HSE06 on r2SCAN geometries run on InGaZnO₄ in a low-density amorphous state at 5.24 g/cm³, Zn atom (bonded to 4 O; 3.43 Å from the defect) at interstitial H (charge -1; as H on metal; nearest metals Ga at 1.5 Å, Zn at 2.7 Å, Ga at 2.8 Å, Ga at 3.0 Å and In at 3.0 Å) (remark: such values missed their lab check; a learned potential made the glass; usually not the lowest form at this charge) finished: zinc-67 quadrupolar coupling C_Q = -25.7 MHz